{"compound": "cobalt monosilicide (CoSi)", "space_group": "P2₁3, cubic", "system": "Br interstitial, under 1 bar each of HBr and H2, if no compound forms", "method": "PBEsol on rescaled r²SCAN geometries", "remark": "not checked against measurements; the small cell strains the interstitial, raising its energy", "log10 of the solubility in Br atoms per host atom (100 °C)": -151.1, "log10 of the solubility in Br atoms per host atom (400 °C)": -86.1, "log10 of the solubility in Br atoms per host atom (800 °C)": -55.9}
{"compound": "copper (Cu)", "space_group": "Fm3̄m, cubic", "system": "Br interstitial, under 1 bar each of HBr and H2, if no compound forms", "method": "r²SCAN+rVV10 on rescaled r²SCAN geometries", "remark": "not checked against measurements; the small cell strains the interstitial, raising its energy", "log10 of the solubility in Br atoms per host atom (100 °C)": -87.4, "log10 of the solubility in Br atoms per host atom (400 °C)": -50.1, "log10 of the solubility in Br atoms per host atom (800 °C)": -32.6}